Calculated properties

| Formula | Symmetry | System | Method | Result |
|---|---|---|---|---|
| SrTiH4 | R-3m | at 2 GPa | WC | N(E) within ~0.2 eV of E$_F$ 0.346 states/eV per atom |
| half-Heusler TiPtGe | F$\bar{4}$3m, #216 | shear strain of +1.2% between the [001] and [110] directions | MACE-MPA-0+D3(BJ) (machine-learned potential) | strain energy 0.519 meV atom⁻¹; shear stress τ 0.799 GPa |
| Ba2MnP2O8 | C2/m | +1.6% biaxial strain in the (001) plane | r2SCAN | largest on-site spin moment 4.318 μB; strain energy 3.752 meV atom⁻¹; average of the two in-plane principal stresses (tension taken as positive) 2.216 GPa |
| Fe5Pb | P4/mmm | - | AM05 | computed electronic band gap 0.0 eV |
| MoPd$_2$ | Immm, #71 | - | LDA | N(E) within ~0.2 eV of E$_F$ 0.692 states/eV per atom; avg. Fermi velocity v$_F$ 4.549 10⁵ m/s |
| CsMnSb | P4/nmm, #129 | lattice parameters set to RbMnSb values | PBEsol+DMFT | largest long-lived d-shell local moment in the paramagnetic state 4.660 μB; maximum equal-time d-shell moment 4.698 μB |
| IrIn$_2$ | Fm$\bar{3}$m, #225 | - | BEEF-vdW | incompressibility 97 GPa |
| SrAgIn | P-62m | - | r2SCAN | V/N 27 Å3/atom |
| Co$_7$Pd$_2$ | P$\bar{3}$1m, #162 | - | optPBE-vdW | net magnetic moment μ 1.4 μB per atom |
| RbKNaCuF$_6$ | F$\bar{4}$3m, #216 | - | PBEsol | largest on-site spin moment 1.094 μB |
| Co$_2$AlSn | Cmcm, #63 | - | PBEsol | mass density 8.354 g cm⁻³; mean nearest-neighbour distance 2.491 angstrom |
| In$_2$Ga$_2$PAs$_3$ | F$\bar{4}$3m, #216 | - | SCAN0 | V/N 24 Å3/atom |
| CdSrPBr | R3m, #160 | - | r2SCAN | C$_{44}$ 0.36 GPa |
| Na6Bi2SC4O16 | Fd-3 | - | PBEsol | E$_f$ -1.6 eV per atom |
| LaGe4C4 | P-6m2 | - | HSE06 | N(E) within ~0.2 eV of E$_F$ 0.301 states/eV per atom |
| NaLi2Y3S6 | C2/m | - | r2SCAN | E$_f$ -2.2 eV per atom |